crystal	space group	system	method	remark	result
Ru	P63/mmc	pair of substitutional copper (replacing ruthenium) and interstitial hydrogen atoms, 96-site supercell, 3.28 Å apart, sharing 3 host neighbours, H beside 6 Ru	r²SCAN	not checked against measurements	binding energy (positive if they attract) 0.043 eV
Co	Fm-3m	Mn-O pair (Mn on Co's site and interstitial O), 108-site supercell, 1.84 Å apart, sharing 3 host neighbours, O beside 3 Co	RPBE on rescaled r2SCAN geometries	not checked against measurements	binding energy (positive if they attract) -0.372 eV
one Mg atom on defect-free freestanding single-layer GaSe	-	-	rev-vdW-DF2 on r2SCAN+rVV10 geometries	the same calculation in r2SCAN+rVV10 missed its lab check; a lower state that displaces an atom of the sheet isn't counted	binding energy (at its deepest site, against the free atom, positive if bound) 0.19 eV
Ga/1H-WSe2 free-standing monolayer with a four-Se vacancy cluster made of two adjacent empty columns (one Ga atom)	-	-	r2SCAN+rVV10	this method missed its lab check	binding energy (at its deepest site, against the free atom, positive if bound) 2.70 eV; energy relative to the free atom (at the transition state for passing through) -2.01 eV; energy relative to bulk Ga (at its deepest site) 0.33 eV; energy relative to bulk Ga (at the transition state for passing through) 1.02 eV; energy relative to an adatom on the pristine sheet (at its deepest site) -1.77 eV; energy relative to an adatom on the pristine sheet (at the transition state for passing through) -1.08 eV
Ca adatom on a free-standing 1T-SnS2 monolayer containing a single top-layer S vacancy	-	-	rev-vdW-DF2 on r2SCAN+rVV10 geometries	the same calculation in r2SCAN+rVV10 missed its lab check; a lower state that displaces an atom of the sheet isn't counted	binding energy (at its deepest site, against the free atom, positive if bound) 4.53 eV; energy relative to an adatom on the pristine sheet (at its deepest site) -0.63 eV
Cu	Fm-3m	pair of substitutional manganese (replacing copper) and interstitial boron atoms, 108-site supercell	RPBE on rescaled r2SCAN geometries	not checked against measurements; the lone B has another site of nearly the same energy	binding energy (of the most stable configuration found, positive if they attract) 0.119 eV
Mo	Im-3m	pair of substitutional magnesium (replacing molybdenum) and interstitial carbon atoms, 108-site supercell, 3.50 Å apart, sharing 2 host neighbours, C beside 6 Mo	r²SCAN	not checked against measurements; the interaction reaches far, so further shells and periodic images may matter	binding energy (positive if they attract) 0.245 eV
one Sr atom on a free-standing octahedral (1T) ZrS2 monolayer missing one S atom from the upper face and a nearest S atom from the lower face	-	-	RPBE on r2SCAN+rVV10 geometries	the same calculation in r2SCAN+rVV10 missed its lab check; includes a lasting relaxation of the sheet; the empty opening is metastable	binding energy (at its deepest site, against the free atom, positive if bound) 3.14 eV; energy relative to the free atom (at the transition state for passing through) -1.33 eV; energy relative to an adatom on the pristine sheet (at its deepest site) 0.22 eV; energy relative to an adatom on the pristine sheet (at the transition state for passing through) 2.03 eV